Calculated properties

r2SCAN+rVV10 gives C6H9ClN2O2 in C2/c an EFG tensor eigenvalue Vzz for Cl of 2.30 ×10²¹ V/m², a (Vxx − Vyy)/Vzz at the Cl site of 0.97, an absolute value of the nuclear quadrupole coupling constant of chlorine of 4.55 MHz and a highest ν_NQR(Cl) of 2.61 MHz.
DFT (r2SCAN) gives strontium yttrium niobate in C2/m, no. 12 an EFG tensor eigenvalue Vzz for Sr of -5.17 ×10²¹ V/m², a (Vxx − Vyy)/Vzz at the Sr site of 0.56, an absolute value of the nuclear quadrupole coupling constant of strontium of 38.1 MHz, a highest ν_NQR(Sr) of 6.19 MHz, an EFG tensor eigenvalue Vzz for Y of -3.05 ×10²¹ V/m² and a (Vxx − Vyy)/Vzz at the Y site of 0.25.
r2SCAN+rVV10 predicts that Y6BiAs3Se2 in C2/m has an EFG tensor eigenvalue Vzz for Bi of 3.83 ×10²¹ V/m², a (Vxx − Vyy)/Vzz at the Bi site of 0.39, an absolute value of the nuclear quadrupole coupling constant of bismuth of 39.1 MHz, a highest ν_NQR(Bi) of 6.43 MHz, an EFG tensor eigenvalue Vzz for Se of -1.32 ×10²¹ V/m² and a (Vxx − Vyy)/Vzz at the Se site of 0.12.
r2SCAN+U gives sodium cerium oxide (NaCeO2) in I4_1/amd, no. 141 an EFG tensor eigenvalue Vzz for Na of 2.13 ×10²¹ V/m², a (Vxx − Vyy)/Vzz at the Na site of 0.00, an absolute value of the nuclear quadrupole coupling constant of sodium of 5.35 MHz, a highest ν_NQR(Na) of 2.67 MHz, an EFG tensor eigenvalue Vzz for O of -1.82 ×10²¹ V/m² and a (Vxx − Vyy)/Vzz at the O site of 0.76.
r2SCAN+rVV10 gives calcium indium phosphide (Ca3InP) in C2/m, no. 12 an EFG tensor eigenvalue Vzz for In of -8.15 ×10²¹ V/m², a (Vxx − Vyy)/Vzz at the In site of 0.82, an absolute value of the nuclear quadrupole coupling constant of indium of 152 MHz, a highest ν_NQR(In) of 23.9 MHz, an EFG tensor eigenvalue Vzz for P of -1.10 ×10²¹ V/m² and a (Vxx − Vyy)/Vzz at the P site of 0.22.
DFT (r2SCAN) predicts that the Cu-Au compound Cu2Au in I4/mmm, no. 139 has an EFG tensor eigenvalue Vzz for Cu of -0.36 ×10²¹ V/m², a (Vxx − Vyy)/Vzz at the Cu site of 0.00, an absolute value of the nuclear quadrupole coupling constant of copper of 1.91 MHz and a highest ν_NQR(Cu) of 0.954 MHz.
r2SCAN+rVV10 predicts that Bi3AsTe3S3 in R3m has an EFG tensor eigenvalue Vzz for As of -2.47 ×10²¹ V/m², a (Vxx − Vyy)/Vzz at the As site of 0.00, an absolute value of the nuclear quadrupole coupling constant of arsenic of 18.6 MHz and a highest ν_NQR(As) of 9.29 MHz.
r2SCAN+rVV10 gives Fr2PdPo2 in Immm, no. 71 an EFG tensor eigenvalue Vzz for Fr of 18.2 ×10²¹ V/m², a (Vxx − Vyy)/Vzz at the Fr site of 0.59, an EFG tensor eigenvalue Vzz for Po of -70.4 ×10²¹ V/m² and a (Vxx − Vyy)/Vzz at the Po site of 0.11.
DFT (r2SCAN) predicts that Ag2Hf(PO4)2 in P-3, no. 147 has an EFG tensor eigenvalue Vzz for Ag of -9.54 ×10²¹ V/m², a (Vxx − Vyy)/Vzz at the Ag site of 0.00, an EFG tensor eigenvalue Vzz for Hf of -3.90 ×10²¹ V/m², a (Vxx − Vyy)/Vzz at the Hf site of 0.00, an absolute value of the nuclear quadrupole coupling constant of hafnium of 317 MHz and a highest ν_NQR(Hf) of 68.0 MHz.
DFT (r2SCAN) predicts that copper zinc oxide (Cu2ZnO4) in Fd-3m, no. 227 has an EFG tensor eigenvalue Vzz for Cu of -1.03 ×10²¹ V/m², a (Vxx − Vyy)/Vzz at the Cu site of 0.00, an absolute value of the nuclear quadrupole coupling constant of copper of 5.47 MHz, a highest ν_NQR(Cu) of 2.73 MHz, an EFG tensor eigenvalue Vzz for Zn of 0.00 ×10²¹ V/m² and an EFG tensor eigenvalue Vzz for O of 1.51 ×10²¹ V/m².
r2SCAN+rVV10 gives barium cadmium phosphide (BaCd2P2) in P-3m1, no. 164 an EFG tensor eigenvalue Vzz for P of -1.01 ×10²¹ V/m² and a (Vxx − Vyy)/Vzz at the P site of 0.00.
r2SCAN+rVV10 predicts that KTc2O2F9 in P2/c, no. 13 has an EFG tensor eigenvalue Vzz for K of -0.24 ×10²¹ V/m², a (Vxx − Vyy)/Vzz at the K site of 0.25, an absolute value of the nuclear quadrupole coupling constant of potassium of 0.356 MHz, a highest ν_NQR(K) of 0.180 MHz, an EFG tensor eigenvalue Vzz for Tc of 19.2 ×10²¹ V/m² and a (Vxx − Vyy)/Vzz at the Tc site of 0.06.
r2SCAN+rVV10 predicts that TlSrSeI in R3m, no. 160 has an EFG tensor eigenvalue Vzz for Tl of -4.15 ×10²¹ V/m², a (Vxx − Vyy)/Vzz at the Tl site of 0.00, an EFG tensor eigenvalue Vzz for Sr of 0.80 ×10²¹ V/m², a (Vxx − Vyy)/Vzz at the Sr site of 0.00, an absolute value of the nuclear quadrupole coupling constant of strontium of 5.89 MHz and a highest ν_NQR(Sr) of 0.981 MHz.
r2SCAN+rVV10 predicts that C6H3ClN3S2Se2 in P2_12_12_1, no. 19 has an EFG tensor eigenvalue Vzz for Cl of 35.2 ×10²¹ V/m², a (Vxx − Vyy)/Vzz at the Cl site of 0.10, an absolute value of the nuclear quadrupole coupling constant of chlorine of 69.6 MHz and a highest ν_NQR(Cl) of 34.8 MHz.
DFT (r2SCAN) predicts that CuTaF6 in R-3 has an EFG tensor eigenvalue Vzz for Cu of -0.23 ×10²¹ V/m², a (Vxx − Vyy)/Vzz at the Cu site of 0.00, an absolute value of the nuclear quadrupole coupling constant of copper of 1.24 MHz, a highest ν_NQR(Cu) of 0.618 MHz, an EFG tensor eigenvalue Vzz for Ta of -1.04 ×10²¹ V/m² and a (Vxx − Vyy)/Vzz at the Ta site of 0.00.
DFT (r2SCAN) gives the Mg-Ag-Al compound Mg3Ag2Al7 in R-3m, no. 166 an EFG tensor eigenvalue Vzz for Ag of -4.00 ×10²¹ V/m² and a (Vxx − Vyy)/Vzz at the Ag site of 0.00.
r2SCAN+rVV10 gives the Ba-Ag compound Ba3Ag2 in I4/mmm, no. 139 an EFG tensor eigenvalue Vzz for Ag of 0.87 ×10²¹ V/m² and a (Vxx − Vyy)/Vzz at the Ag site of 0.00.
DFT (r2SCAN) gives strontium palladium telluride (SrPd4Te2) in P4_2/mnm, no. 136 an EFG tensor eigenvalue Vzz for Sr of 3.16 ×10²¹ V/m², a (Vxx − Vyy)/Vzz at the Sr site of 0.64, an absolute value of the nuclear quadrupole coupling constant of strontium of 23.3 MHz, a highest ν_NQR(Sr) of 3.75 MHz, an EFG tensor eigenvalue Vzz for Pd of -1.73 ×10²¹ V/m² and a (Vxx − Vyy)/Vzz at the Pd site of 0.05.
DFT (r2SCAN) predicts that strontium gold nitride (Sr4Au2N) in I4/mmm, no. 139 has an EFG tensor eigenvalue Vzz for N of 1.33 ×10²¹ V/m², a (Vxx − Vyy)/Vzz at the N site of 0.00, an absolute value of the nuclear quadrupole coupling constant of nitrogen of 0.659 MHz and a highest ν_NQR(N) of 0.494 MHz.
r2SCAN+U+rVV10 gives LiV5Cl12 in C2/m an EFG tensor eigenvalue Vzz for Li of 0.02 ×10²¹ V/m².
r2SCAN+U gives Ra2CoB6O12 in R-3, no. 148 an EFG tensor eigenvalue Vzz for B of 2.55 ×10²¹ V/m², a (Vxx − Vyy)/Vzz at the B site of 0.67, an absolute value of the nuclear quadrupole coupling constant of boron of 2.50 MHz and a highest ν_NQR(B) of 1.34 MHz.
DFT (r2SCAN) predicts that Mg2Pd5Pt in Pbam has an EFG tensor eigenvalue Vzz for Mg of 0.08 ×10²¹ V/m², a (Vxx − Vyy)/Vzz at the Mg site of 0.46, an absolute value of the nuclear quadrupole coupling constant of magnesium of 0.368 MHz and a highest ν_NQR(Mg) of 0.106 MHz.
r2SCAN+rVV10 predicts that CsTlSnBr6 in P312 has an EFG tensor eigenvalue Vzz for Sn of -0.043 ×10²¹ V/m², a (Vxx − Vyy)/Vzz at the Sn site of 0.00, an EFG tensor eigenvalue Vzz for Br of 38.6 ×10²¹ V/m², a (Vxx − Vyy)/Vzz at the Br site of 0.16, an absolute value of the nuclear quadrupole coupling constant of bromine of 288 MHz and a highest ν_NQR(Br) of 145 MHz.
DFT (r2SCAN) predicts that the Fe-Ni-Pt compound Fe2NiPt5 in Pbam, no. 55 has an EFG tensor eigenvalue Vzz for Fe of -1.68 ×10²¹ V/m², a (Vxx − Vyy)/Vzz at the Fe site of 0.33, an EFG tensor eigenvalue Vzz for Ni of 1.43 ×10²¹ V/m², a (Vxx − Vyy)/Vzz at the Ni site of 0.65, an absolute value of the nuclear quadrupole coupling constant of nickel of 5.60 MHz and a highest ν_NQR(Ni) of 2.99 MHz.